Computed values

Crystal & Case & Method & Remark & QTAIM charge of the Hf atom [e] & Q$_{Bader}$(ligands, total) [e] & Outward movement of the Hf atom [Å] & Shortest surface bond of the Hf atom [Å] & CN of Hf to the surface (remaining bonds, excluding ligands) \\
\hline
fluorinated monoclinic HfO2(-111), with 18.3 F per nm² & top Hf atom (originally bonded to 6 F; already out on the surface, 6.3 Å from its lattice site) carrying 1 PEt3, in a rebuilt form of the surface, 1.31 nm² cell & r2SCAN+rVV10 & the surface has many rebuilt forms, and lower ones may exist; the surface is metastable, as it has a lower form & 2.77 & 0.26 & -0.12 & 2.07 & 3 \\